First-principles data

We ran PET-OMAD-S (machine-learned potential) on ordered CsCdCl1.5Br1.5 [P-6m2] ((10-10)-plane biaxial strain: +2%) and found that its strain-induced change in total energy is 2.309 meV atom⁻¹ and its average in-plane stress (tensile positive) is 0.550 GPa. We ran MACE-MPA-0 (machine-learned potential) on LiSbTe2 [P-3m1] (-3% uniaxial strain along [0001], other dimensions held) and found that its strain-induced change in total energy is 3.589 meV atom⁻¹ and its uniaxial stress σ (positive in tension) is -1.448 GPa. When Al6AsP2Sb3 [Cm] (ε = +1.6% along [001], all other strain components zero) is calculated with optB88-vdW (remark: doubtful: it includes the strain energy of another functional's geometry), the strain-induced change in total energy is 2.182 meV atom⁻¹. We ran DFT-PBEsol on lithium indium hafnium oxide (LiInHf2O6) [R3] (-2% strain applied along the [0001] axis) and found that its strain-induced change in total energy is 2.537 meV atom⁻¹ and its uniaxial stress σ (positive in tension) is -3.084 GPa.